| formula | system | functional | remark | log10(k∞,max/s⁻¹) at 200 °C | log10(k∞,max/s⁻¹) at 300 °C | log10(k∞,max/s⁻¹) at 400 °C |
|---|---|---|---|---|---|---|
| gas-phase reaction [CaEt2]2 → 2 CaEt2 | - | a collision-limit estimate on ωB97M(2)//PBE0-D3(BJ) | not checked against measurements | -7.4 | -2.7 | 0.6 |
| gas-phase reaction ReO3Br → ReO3 + Br | - | a collision-limit estimate on ωB97M-V//PBE0-D3(BJ) | not checked against measurements | -18.8 | -12.6 | -8.2 |
| the gas-phase reaction Sn(iBu)Cl3 → SnCl3 + iBu | - | a collision-limit estimate on PBE0-D3(BJ) | not checked against measurements | -9.7 | -4.5 | -0.8 |
| gas-phase reaction TiCl3(NEt2) → TiCl3 + NEt2 | - | a collision-limit estimate on ωB97M(2)//PBE0-D3(BJ) | not checked against measurements | -15.7 | -9.6 | -5.3 |
| the gas-phase reaction SiH3(CH2SiMe3) → SiH3 + CH2SiMe3 | - | a collision-limit estimate on ωB97M-V//PBE0-D3(BJ) | not checked against measurements | -22.1 | -14.9 | -9.8 |
| gas-phase reaction ScCl2(OH) → ScCl2 + OH | - | a collision-limit estimate on PBE0-D3(BJ) | not checked against measurements | -40.0 | -30.0 | -23.0 |
| gas-phase reaction Cr(CO)5(PMe3) → Cr(CO)5 + PMe3 | - | a collision-limit estimate on PBE0-D3(BJ) | not checked against measurements | -5.3 | -1.2 | 1.7 |
| gas-phase reaction Rh(MeCp)(CO)2 → Rh(MeCp)(CO) + CO | - | a collision-limit estimate on ωB97M-V//PBE0-D3(BJ) | not checked against measurements; a ground state's spin is unsure | -4.8 | -0.9 | 1.9 |
| gas-phase reaction Si(GeH3)(NMe2)3 → Si(NMe2)3 + GeH3 | - | a collision-limit estimate on ωB97M(2)//PBE0-D3(BJ) | not checked against measurements | -15.8 | -9.7 | -5.5 |
| gas-phase reaction ReO3I → ReO3 + I | - | a collision-limit estimate on r2SCAN-D4//PBE0-D3(BJ) | not checked against measurements | -15.5 | -9.9 | -6.0 |
| gas-phase reaction Co(Me-amd)2 → Co(Me-amd) + Me-amd | Me-amd: N,N'-dimethylacetamidinato | a collision-limit estimate on ωB97M(2)//PBE0-D3(BJ) | not checked against measurements; a ground state's spin is unsure | -23.6 | -16.0 | -10.7 |
| the gas-phase reaction TaCl(NMe2)4 → TaCl(NMe2)3 + NMe2 | - | a collision-limit estimate on PBE0-D3(BJ) | not checked against measurements | -10.5 | -5.2 | -1.5 |
| the gas-phase reaction ZrCl3(NEtMe) → ZrCl2(NEtMe) + Cl | - | a collision-limit estimate on CCSD(T)//PBE0-D3(BJ) | not checked against measurements | -36.5 | -27.2 | -20.7 |
| gas-phase reaction SiF3(NMe2) → SiF2(NMe2) + F | - | a collision-limit estimate on CCSD(T)//PBE0-D3(BJ) | not checked against measurements | -57.7 | -44.6 | -35.3 |
| gas-phase reaction CCl2 → CCl + Cl | - | a collision-limit estimate on CCSD(T)//PBE0-D3(BJ) | not checked against measurements | -18.5 | -12.4 | -8.1 |
| gas-phase reaction W(C2Me2)(CO)5 → W(CO)5 + butyne | C2Me2: 2-butyne, butyne: 2-butyne | a collision-limit estimate on ωB97M-V//PBE0-D3(BJ) | not checked against measurements | 3.6 | 6.1 | 7.9 |
| gas-phase reaction SnCl3I → SnCl2I + Cl | - | a collision-limit estimate on ωB97M-V//PBE0-D3(BJ) | not checked against measurements | -20.2 | -13.6 | -9.0 |
| gas-phase reaction LaCp2(SH) → LaCp2 + SH | - | a collision-limit estimate on ωB97M-V//PBE0-D3(BJ) | not checked against measurements | -28.3 | -20.5 | -15.0 |
| gas-phase reaction [ZnCl(OtBu)]2 → 2 ZnCl(OtBu) | - | a collision-limit estimate on PBE0-D3(BJ) | not checked against measurements | -2.1 | 1.7 | 4.3 |
| the gas-phase reaction ZrCl3(OSiH3) → ZrCl3 + OSiH3 | - | a collision-limit estimate on CCSD(T)//PBE0-D3(BJ) | not checked against measurements | -43.1 | -32.3 | -24.7 |
| gas-phase reaction Fe(CO)4(SMe2) → Fe(CO)3(SMe2) + CO | - | a collision-limit estimate on CCSD(T)//PBE0-D3(BJ) | not checked against measurements; a ground state's spin is unsure; a large T1 diagnostic | 3.0 | 5.9 | 8.0 |
| gas-phase reaction RhF → Rh + F | - | a collision-limit estimate on ωB97M-V//PBE0-D3(BJ) | not checked against measurements; spin-orbit coupling is treated only roughly; spin-contaminated; a ground state's spin is unsure; the program warned about an electronic state | -30.1 | -22.2 | -16.7 |
| gas-phase reaction SnH3F → SnH2F + H | - | a collision-limit estimate on CCSD(T)//PBE0-D3(BJ) | not checked against measurements | -18.0 | -11.8 | -7.5 |
| the gas-phase reaction RhCp(CO)(thf) → RhCp(CO) + THF | thf: tetrahydrofuran | a collision-limit estimate on r2SCAN-D4//PBE0-D3(BJ) | not checked against measurements; the program warned about an electronic state; a ground state's spin is unsure | 8.0 | 9.9 | 11.2 |
| gas-phase reaction AsF3 → AsF2 + F | - | a collision-limit estimate on CCSD(T)//PBE0-D3(BJ) | not checked against measurements | -35.4 | -26.2 | -19.7 |
| gas-phase reaction B(iBu)Cl2 → BCl2 + iBu | - | a collision-limit estimate on PBE0-D3(BJ) | not checked against measurements | -26.5 | -18.4 | -12.7 |
| gas-phase reaction TaCl(NH2)4 → Ta(NH2)4 + Cl | - | a collision-limit estimate on ωB97M(2)//PBE0-D3(BJ) | not checked against measurements | -31.0 | -22.6 | -16.7 |
| the gas-phase reaction SiCl2(OMe2) → SiCl2 + Me2O | - | a collision-limit estimate on ωB97M-V//PBE0-D3(BJ) | not checked against measurements | 10.6 | 11.8 | 12.6 |
| gas-phase reaction Pd(dmp)2 → Pd(dmp) + dmp | dmp: 3-dimethylaminopropyl | a collision-limit estimate on CCSD(T)//PBE0-D3(BJ) | not checked against measurements | -17.4 | -10.4 | -5.4 |
| the gas-phase reaction Co(MeCp)(CO)2 → Co(MeCp)(CO) + CO | - | a collision-limit estimate on ωB97M(2)//PBE0-D3(BJ) | not checked against measurements; far from the other functionals | -14.9 | -9.0 | -4.9 |
| gas-phase reaction AlH3(PMe3) → AlH3 + PMe3 | - | a collision-limit estimate on PBE0-D3(BJ) | not checked against measurements | 3.5 | 5.8 | 7.5 |
| gas-phase reaction Ta(CF3)Cl4 → Ta(CF3)Cl3 + Cl | - | a collision-limit estimate on ωB97M(2)//PBE0-D3(BJ) | not checked against measurements | -22.7 | -15.8 | -10.9 |